First-principles data

With DFT (r2SCAN), we obtain for hafnium incorporated on the calcium sublattice (Hf_Ca) in cubic monocalcium silicate perovskite (substitution level 1/8) a total spin moment per cell of 1.926 Bohr magnetons and a highest spin magnetic moment among all atomic sites of 1.071 Bohr magnetons.
Calculations on the neutral nitrogen interstitial (N_i) in tetragonal Pt5CuP in P4/mmm (relative to the pure elements, supercell of 28 atoms) with hybrid DFT (HSE06) (remark: doubtful: it includes the strain energy of another functional's geometry) yield a formation enthalpy of 2.23 eV.
With hybrid DFT (HSE06), we obtain for orthorhombic MgHN in Ama2 an E_f of -0.64 eV atom⁻¹.
With DFT (r2SCAN), we obtain for oxygen incorporated on the nitrogen sublattice (O_N) (next to 1 Hf and 5 Zr) in tetragonal ordered Hf0.6Zr0.4N in I4/mmm (substitution level 1/25) a substitution energy E_sub of -1.33 eV.
With r²SCAN+D3(BJ)-ATM, we obtain for the orthorhombic Ga5NPAs3 (010) surface in Imm2 (t_film = 7.6 Å) (remark: doubtful: it includes the strain energy of another functional's geometry) a γ_surf of 0.80 J m-2.
Calculations on phosphorus incorporated on the selenium sublattice (P_Se) (site 1 of 4) in a sheet of HfZrS2Se2 (substitution level 1/12) with DFT (PBEsol) yield a computed widest gap in the density of states around EF of 0.508 eV and a computed HOMO-LUMO energy gap ΔEHL of 0.000 eV.
Calculations on a (100) film of SrPt2ZnGe (about 9 Å thick (on the ordered crystal's own axes), with Pd for the outermost Pt) with HSE12s yield a computed bandgap energy of 0.00 eV.
Calculations on the (100) surface of Pt4Cu5 in I4/mmm (3.9 Å film) with DFT (r2SCAN) yield a γ_surf of 2.07 J m-2.
Calculations on tantalum incorporated on the molybdenum sublattice (Ta_Mo) (next to 6 S) in orthorhombic Mo3ReS6Se2 in Imm2 (substitution level 1/6) with r²SCAN+D3(BJ)-ATM yield a density of electronic states g(E) within roughly 0.4 eV on either side of the Fermi level of 0.148 states/eV per atom.
Calculations on the (11-20) surface of BaPdAgZn in R3m (9.0 Å film) with hybrid DFT (HSE06) yield a work function φ of 3.08 eV.
With DFT (PBEsol), we obtain for tetragonal NiZrGeAs in P4/nmm an E_f of -0.78 eV atom⁻¹.
Calculations on C40 CrSi2 in P6222 with PBE0 yield a computed widest gap in the density of states around EF of 1.922 eV and a computed HOMO-LUMO energy gap ΔEHL of 1.922 eV. When it is measured, the band gap is 0.35 eV (C40, single crystal).
Calculations on rhombohedral Sr3BiO6 in R-3 with DFT (r2SCAN) yield an a-axis lattice constant of 10.12 Å and a c of 11.81 Å.
Calculations on triclinic HfZrPdS6 in P1 with DFT (PBEsol) (remark: doubtful) yield an electron effective mass m* of 0.37 m₀.
Calculations on monoclinic strontium diphosphate in C2/m with DFT (PBEsol) yield a θD from the mean sound velocity of 364.7 K.
Calculations on hafnium incorporated on the vanadium sublattice (Hf_V) in L10 VRh (substitution level 1/16) with MVS yield a density of electronic states g(E) within roughly 0.4 eV on either side of the Fermi level of 1.014 states/eV per atom.
With DFT (r2SCAN), we obtain for a neutral Zr-on-Y antisite (site 2 of 3) in Y5ZrSb6 in C2/m (36-atom cell) a density of electronic states g(E) within roughly 0.4 eV on either side of the Fermi level of 0.325 states/eV per atom.
With DFT (r2SCAN), we obtain for Ti3Se in I-4 a V/N of 16.2 Å^3/atom.
With PET-OMAD-S (machine-learned potential), we obtain for the hexagonal Mg3Sc3CuGe2 (10-10) surface in P-62m (t_film = 18.1 Å) a γ_surf of 1.30 J m-2.
Calculations on monoclinic Mn2TiSe4 in Cm with r²SCAN+rVV10 yield a net magnetization of 1.43 μB/atom.
With optB88-vdW, we obtain for rhombohedral arsenic(III) telluride a computed widest gap in the density of states around EF of 0.219 eV and a computed HOMO-LUMO energy gap ΔEHL of 0.219 eV. In experiments on As2Te3 (amorphous), the optical gap is 0.83 eV (298 K, Tauc gap).
Calculations on orthorhombic Fe2Ni in Pnma with EAM (force field) (remark: doubtful: it relaxed to a cell whose proportions differ from the given one's by over 8%) yield a minimum optical phonon frequency ω_min at the Γ point (imaginary modes negative) of 116.8 cm^-1.
Calculations on the rhombohedral BaRh2Zn (11-20) surface in R-3m (t_film = 8.8 Å) with r²SCAN+SOC yield a density of electronic states g(E) within roughly 0.2 eV on either side of the Fermi level of 0.903 states/eV per atom.
With DFT (r2SCAN), we obtain for a neutral silicon interstitial (Si_i) in monoclinic SnGe11Si2 in Cm (relative to the pure elements, supercell of 42 atoms) a formation enthalpy of 3.85 eV.
With hybrid DFT (HSE06), we obtain for the (10-10) surface of Y3Pt2AuZn3 in P-62m (6.3 Å film) (remark: doubtful: it includes the strain energy of another functional's geometry) a γ_surf of 1.47 J m-2.
With hybrid DFT (HSE06), we obtain for carbon incorporated on the nitrogen sublattice (C_N) in tetragonal HfMoN in P4/nmm (substitution level 1/8) a density of electronic states g(E) within roughly 0.4 eV on either side of the Fermi level of 0.317 states/eV per atom.
Calculations on monoclinic Sc4AsTe4 in C2/m with r²SCAN+SOC yield a density of electronic states g(E) within roughly 0.2 eV on either side of the Fermi level of 0.335 states/eV per atom.
With DFT (PBEsol), we obtain for cadmium incorporated on the palladium sublattice (Cd_Pd) in tetragonal RhPdGa in I4mm (substitution level 1/9) a substitution energy E_sub of 0.46 eV.
Calculations on monoclinic Hf2WAlGa2 in C2/m with DFT (PBEsol) yield an E_f of -0.37 eV atom⁻¹.
With MS-B86bl, we obtain for monoclinic Cu6Zn6In in C2/m a density of electronic states g(E) within roughly 0.4 eV on either side of the Fermi level of 0.209 states/eV per atom.
With hybrid DFT (HSE06), we obtain for rhombohedral BaPd2Au in R-3m a computed bandgap energy of 0.00 eV.
Calculations on orthorhombic ordered Ni2Ge0.75Si0.25 in Imm2 with OFR2 yield a density of electronic states g(E) within roughly 0.4 eV on either side of the Fermi level of 0.556 states/eV per atom.